Simulation summary

r2SCAN ΔSCF on r2SCAN+rVV10 geometries run on Mo(110) with half a monolayer of O adsorbed at three-fold hollows in a (2×1) pattern, C atom (bonded to O and Ru) of intact adsorbed tricarbonyl(1,3-cyclohexadiene)ruthenium, adsorption density 0.89 nm⁻² (remark: its lab check passed, but had no case like this; at best metastable, as a reacted form is lower) finished: binding energy Eb of the carbon 1s level with respect to the Fermi energy after calibration to one experimental line = 286.47 eV